{"compound": "vanadium mononitride", "space_group": "Fm-3m, cubic", "system": "pure shear stress on the (111) plane in the [11-2] direction", "method": "r²SCAN", "remark": "in r2SCAN the structure is unstable, or nearly so, even before it's strained", "shear-induced dilatation at 21% shear strain [%]": 2.1, "shear-induced dilatation at 24.5% shear strain [%]": 3.0, "shear-induced dilatation at 28% shear strain [%]": 4.2, "shear-induced dilatation at 31.5% shear strain [%]": 5.5, "shear-induced dilatation at 35% shear strain [%]": 7.2, "shear-induced dilatation at 38.5% shear strain [%]": 9.0}
{"compound": "fourth intermediate in the aqueous cleavage of the Si-N bond of Si(NHSiH3)(NH2)2-NH2 (a cluster model of silicon nitride) by HF with H3PO4", "system": "3 further explicit waters, etchant at 1 mol/L, its parts already together, associative path; at this point: adduct", "method": "ωB97M-V/SMD//B3LYP-D4", "Wiberg bond index (WBI) for the Si-N bond to the departing group": 0.54, "IAO atomic charge at the Si centre [e]": 1.79, "IAO atomic charge on the departing N atom [e]": -0.79, "Si–F Wiberg index for the newly created bond": 0.47}
{"compound": "4H-SiC", "space_group": "P63mc", "system": "vanadium (V, which isn't a vacancy) on Si's site next to interstitial H, on the hexagonal site of Si, net spin 2 μB at charge 0 and 1 μB at charge -1, in a metastable form at charge 0", "method": "HSE06 + one-dimensional multiphonon theory", "remark": "a lower electronic state was found; one vibration describes it poorly; such values missed their lab check badly, and real capture can be far faster", "direct multiphonon-emission cross section for conduction-band electron capture at 300 K, q = 0 [cm²]": 8.2e-16, "direct multiphonon-emission cross section for conduction-band electron capture at 150 K, q = 0 [cm²]": 9.6e-17, "direct multiphonon-emission cross section for conduction-band electron capture at 450 K, q = 0 [cm²]": 2.1e-15, "C_n (300 K, direct multiphonon capture, defect charge q = 0 before capture) [cm³/s]": 1.6e-08, "activation energy of the electron capture cross-section near 300 K, charge state 0 [eV]": 0.08}
{"compound": "amorphous 2:1:1 indium-gallium-zinc oxide", "system": "O atom (bonded to 2 Ga and 2 Zn; 2.83 Å from the defect) at an O vacancy with one H 2.1 Å away (charge -1; as H on metal; the missing O was bonded to 2 Ga and 1 Zn; the metals nearest to the vacant site are Ga at 1.6 Å, Zn at 1.9 Å, Ga at 1.9 Å, Ga at 2.7 Å and Zn at 3.4 Å)", "method": "HSE06 on r2SCAN geometries", "remark": "such values missed their lab check; a learned potential made the glass; it may ionize in a larger cell; metals trap two of the electrons, and in HSE06 such forms are almost never as stable as charge +1", "¹⁷O quadrupole coupling constant (C_Q) [MHz]": 2.88}
{"compound": "one Cl atom on freestanding h-BN monolayer with a Stone–Thrower–Wales defect", "system": "from-below landing site, relaxed defect with distinguishable upper and lower sides", "method": "r2SCAN+rVV10", "remark": "bonds of the sheet break open; new bonds form within the sheet; the atom heals the defect", "z − z_mid (height above the sheet's mid-plane) [angstrom]": -2.57, "QTAIM charge of Cl [e]": -0.31, "local magnetic moment of Cl (PAW sphere) [μ_B]": 0.50, "shortest distance between the guest Cl and the N atoms of the sheet [angstrom]": 2.55, "maximum displacement magnitude u_max among sheet atoms [angstrom]": 1.05, "total magnetic moment [μ_B]": 1}
{"compound": "Cu adatom on monolayer WSe2, biaxial tensile strain ε = 1.5%, single-adatom limit", "method": "transition-state theory on rev-vdW-DF2 with r2SCAN+rVV10's prefactor", "remark": "the same calculation in r2SCAN+rVV10 missed its lab check on barriers", "Γ_hop per path in the easiest direction at 25 °C [s⁻¹]": 1.1e+10, "Γ_hop per path in the easiest direction at 100 °C [s⁻¹]": 3.8e+10, "Γ_hop per path in the easiest direction at 250 °C [s⁻¹]": 1.6e+11}
{"compound": "clean TiN(100)", "system": "surface Ti atom (bonded to 5 N, and to O of the adsorbate; level with the adsorbate-free surface's top heavy atom; one of 3 alike) beside the adsorbed product of the step Ti(OiPr)4 → Ti(OiPr)3* + OiPr*, adsorbed at an areal density of 0.86/nm²", "method": "r2SCAN on r2SCAN+rVV10 geometries", "remark": "not fully relaxed in its magnetic state; the product may have lower forms", "net Bader charge of the titanium atom in the ground state [e]": 1.87, "Ti Bader charge (core-hole state, incl. hole charge) [e]": 1.49, "peak-to-peak variation of the initial-state titanium 2p3/2 shift among like atoms [eV]": 0.40}
{"compound": "gaseous Zn(iPr)2", "system": "name: diisopropylzinc", "method": "binary-encounter-Bethe (BEB) theory on G0W0 levels//ωB97X-D3(BJ)", "remark": "this method missed its lab check", "maximum total electron-impact ionization cross section [Å²]": 21.3}
{"compound": "hexagonal La2O3", "space_group": "P-3m1", "system": "N on O's site next to interstitial H, charge -1, spin 1/2, on the O site with 6 La at a mean 2.73 Å, about C3v symmetry, nucleus: La with 6 O at 2.36 to 2.78 Å, 1 H at 2.38 Å and 1 N at 2.83 Å, 2.38 Å from the atom with the most spin, mean of 3 alike", "method": "PBEsol on HSE06 geometries", "remark": "this charge is never the stable one", "spin-up minus spin-down electron count in the atom's Voronoi cell [electrons]": 0.061}
{"compound": "Al at the coincidence interface of Mo(110) with N-terminated WC-type TaN(0001)", "system": "one solute atom per 1.05 nm², matched at 15:14 surface cells, rotated by 0.4°, TaN strained by 1.4% and -0.7%", "method": "r²SCAN", "remark": "this method missed its lab check; an idealized interface, with no sites tried inside the TaN; the fracture surfaces are metastable", "change in ideal work of separation per segregant atom, Rice-Wang thermodynamic model, segregant on the Mo fracture surface (negative if embrittling) [eV]": -0.92, "change in ideal work of separation per area, solute remaining on the Mo surface [J/m2]": -0.14}
{"compound": "Si–N bond cleavage in Si(NH2)(OH)2-NH2 (a silicon nitride cluster model) by HF2⁻ with NH4⁺ in aqueous solution", "system": "extra explicit H2O: 3, etchant: 1 mol/L, preassociated, mechanism: associative, path: alternative to lowest found", "method": "LC-ωPBE-D3(BJ)/SMD//B3LYP-D4", "remark": "this method missed its lab check; ωB97M-V's Si-N barriers are far below those from measured etch rates", "activation free energy at 25 °C (largest rise from the reactants or any earlier minimum) [kJ/mol]": 25.1}
{"compound": "Si0.5Ge0.5(100) bearing OH at the Si end and H at the Ge end of each dimer, zigzagging along the dimer row", "system": "band of the bend of OH bonded to Si (mixed with the Si-O stretch of OH bonded to Si; 2 modes per cell) at the reacting site after the step O-H* + HfCl4 → O-HfCl3* + HCl, cell area 1.2 nm²", "method": "r2SCAN+rVV10", "remark": "one random arrangement of the alloy; the product may have lower forms", "intensity-weighted average harmonic wavenumber [cm-1]": 796, "harmonic wavenumber after deuteration (H → D) [cm-1]": 626}
{"compound": "single N atom on the Ru(0001) surface bearing 3.1 MeC(NMe)2 per nm²", "system": "1.59 nm² cell, Me-amd: N,N'-dimethylacetamidinate", "method": "rev-vdW-DF2", "smallest bond length between N of the adsorbate and Ru of the surface [angstrom]": 1.91}
{"compound": "amorphous In-Zn-O with In:Zn = 1:1", "system": "O atom (bonded to 3 In and 2 Zn; 3.32 Å from the defect) at an O vacancy holding one H (charge -1; as H on metal; the missing O was bonded to 3 In; nearest metals In at 2.1 Å, In at 2.2 Å, In at 2.3 Å, Zn at 3.1 Å and Zn at 3.2 Å)", "method": "HSE06 on r2SCAN geometries", "remark": "such values missed their lab check; a learned potential made the glass; it may ionize in a larger cell; metals trap two of the electrons, and in HSE06 such forms are almost never as stable as charge +1", "¹⁷O quadrupole coupling constant (C_Q) [MHz]": 1.28}
{"compound": "CoCp(CO)2 adsorbed on aminated monoclinic HfO2(001), with 3.8 bridging NH2 and 3.8 bridging OH per nm²", "system": "molecularly adsorbed at 0.95 per nm²", "method": "r2SCAN+rVV10", "remark": "the surface is metastable, as it has a lower form; at best metastable, as a reacted form is lower in r2SCAN+rVV10", "surface preparation energy (distortion to the adsorption geometry) [eV]": 0.05, "adsorbate deformation energy [eV]": 0.01, "interaction energy (E_int) of the distorted fragments, adsorbate and surface [eV]": -0.80, "adsorption energy contribution from nonlocal vdW correlation [eV]": -0.46}
{"compound": "polar orthorhombic (Pca21) Hf0.5Zr0.5O2 with Mg on 3.12% of the cation sites and Ta on 6.25% of the cation sites", "system": "no applied stress, one quasirandom Zr15Hf14Ta2MgO64 supercell, single-domain homogeneous reversal by way of the T phase (P4_2/nmc)", "method": "PBEsol", "remark": "not checked against measurements", "energy barrier to polarisation reversal, ΔE_b [meV per formula unit]": 60.0, "energy of the polarization-reversed state with respect to the starting state, for a fixed dopant arrangement [meV per formula unit]": -1.2, "P_sp (half the switching charge along c) [μC/cm2]": 54.3}
{"compound": "the aqueous cleavage of the Si-O bond of SiF3-OGa(OH)2(H2O) (a cluster model of a silicate of Ga) by OH⁻", "system": "3 further explicit waters, etchant at 1 mol/L, associative path", "method": "ωB97M-V/C-PCM//B3LYP-D4", "remark": "this method missed its lab check; includes the metal's uptake of water; the metal may hold too few waters; forms with a further bridge, which can be much lower, were left out", "ΔG_RC relative to isolated reactants (T = 25 °C) [kJ/mol]": -82.1, "activation free energy from the separated reactants to the first transition state (Si–O bond formation) at 25 °C [kJ/mol]": -73.9, "G(first intermediate, adduct) − G(separated reactants) at 25 °C [kJ/mol]": -76.0, "Gibbs free energy of the second transition state (H transfer) relative to the separated reactants at 25 °C [kJ/mol]": -71.5, "Gibbs free energy of the second intermediate (adduct) relative to the separated reactants at 25 °C [kJ/mol]": -83.8, "TS3 free energy referenced to the free reactants (H transfer, 25 °C) [kJ/mol]": -81.7}
{"compound": "diffusion of the pair of substitutional S and a vacancy on Ti sites in bulk C54 TiSi2", "method": "PBEsol", "remark": "not checked against measurements; the defect's lowest form includes an antisite, and might come apart; a path might leave an antisite behind", "migration activation energy [eV]": 2.91}
{"compound": "amorphous Al2O3 on an amorphous In3GaZn2O8 substrate", "system": "O atom (bonded to 3 Al at 1.75 to 1.86 Å; 2.6 Å from the defect's centre; 4.9 Å into the amorphous Al2O3 from the interface) at an O vacancy with added H (charge +3; 4.7 Å into the amorphous Al2O3 from the interface) in a stack", "method": "PBEsol ΔSCF on HSE06 geometries", "remark": "atoms' shifts narrowly missed their lab check; one small model of the interface; includes a wider rearrangement of the stack; atoms move off their sites; the passivant doesn't stay bonded at the defect", "O 1s XPS peak shift toward higher binding energy from the average position inside the amorphous Al2O3 before the defect is introduced [eV]": 1.33, "initial-state O 1s CLS vs. the mean line of the defect-free a-Al2O3 interior [eV]": 1.25, "O 1s CLS, screening part (ref. mean line inside defect-free a-Al2O3) [eV]": 0.08}
{"compound": "amorphous InGaZnO4 of low density (5.24 g/cm³)", "system": "O vacancy holding one H (charge 0; as H on metal; the missing O was bonded to 2 In and 2 Zn; nearest metals In at 2.0 Å, Zn at 2.2 Å, Zn at 2.2 Å, In at 2.2 Å and Ga at 2.7 Å)", "method": "r²SCAN", "remark": "not checked against measurements; a learned potential made the glass; it may ionize in a larger cell; this form is never the stable one in HSE06", "standard deviation σ of the entire In, Ga and H hyperfine pattern in ESR [mT]": 64.9, "rms width of the whole ESR spectrum from In, Ga and H hyperfine coupling with the dominant nucleus omitted [mT]": 26.0, "spin-density participation ratio normalised to a cell of about 170 atoms": 0.044}
{"compound": "bixbyite indium(III) oxide", "system": "Re-for-In substitution, In site, CN = 6 (O), d_avg = 2.18 Å, M = 2 μB (q = +2), 3 μB (q = +1), metastable at q = +2", "method": "HSE06", "remark": "the host also self-traps holes; such barriers missed their lab check, and real ones can be far lower", "Marcus hole-capture barrier, q = +1 [eV]": 0.21}
{"compound": "sublimation Al2(C7H17N2O)2(Me)4(s) → Al2(C7H17N2O)2(Me)4(g) (C7H17N2O has SMILES CN(C)CC([O-])CN(C)C)", "system": "molecular crystal, s.g. P-1, 1 formula unit per primitive cell, hypothetical, indium-analogue packing, disorder resolved into an ordered model", "method": "r2SCAN-D4//rev-vdW-DF2", "remark": "the same calculation in rev-vdW-DF2 missed its lab check on differences between like compounds", "heat of sublimation at 298 K [kJ/mol]": 112.9}
{"compound": "amorphous In-Ga-Zn oxide (In:Ga:Zn = 4:2:3)", "system": "In atom (bonded to 5 O; to 6 O without the defect; 2.45 Å from the defect) at an O vacancy (charge 0; the missing O was bonded to 1 In, 1 Ga and 1 Zn; nearest metals Ga at 1.7 Å, Zn at 1.9 Å, In at 2.4 Å, Zn at 3.0 Å and Zn at 3.5 Å)", "method": "LAK on r2SCAN geometries", "remark": "such values missed their lab check, which had only other elements; a learned potential made the glass", "C_Q(¹¹⁵In) [MHz]": -157}
{"compound": "amorphous In-Zn-O with In:Zn = 1:5", "system": "Zn atom (bonded to 4 O; 3.68 Å from the defect) at interstitial H (charge -1; as H on metal; nearest metals In at 1.8 Å, Zn at 2.7 Å, In at 2.8 Å, Zn at 2.9 Å and Zn at 2.9 Å)", "method": "r²SCAN", "remark": "not checked against measurements; a learned potential made the glass; usually not the lowest form at this charge; includes a lasting rearrangement of the glass; without the cell's charged background, about 0.2 eV higher per unit of positive charge; with the core hole its sign may differ", "initial-state ΔBE(Zn 1s) vs. the Zn mean in the defect-free film [eV]": -0.16, "change in the atom's initial-state Zn 1s binding energy on introducing the defect [eV]": -0.05}